Simulation summary

With PBEsol on HSE06 geometries, we obtain for vanadium replacing Si complexed with the C self-interstitial in 4H-SiC (4H polytype, charge +2, spin 1/2, on the quasi-cubic site of Si, about Cs symmetry, nucleus: Si with 4 C at 1.87 to 1.88 Å, 3.27 Å from the atom with the most spin, mean of 2 alike) (remark: the isotropic part lacks core polarization) a ²⁹Si Fermi contact term of -15.4 MHz and an axial component b of the ²⁹Si hyperfine tensor (A∥ = a + 2b) of -1.56 MHz.